Computed values

When CF2 on the clean wurtzite ZnO(10-10) surface (coverage 0.75 × 10¹⁴ cm⁻², molecular state) is calculated with r2SCAN+rVV10 (remark: a bond of the surface opens), the min. d(C–Zn), adsorbate C to surface Zn is 1.98 Å, the min. d(C–O), adsorbate C to surface O is 1.39 Å and the largest Δd(C-F) on adsorption is 0.068 Å.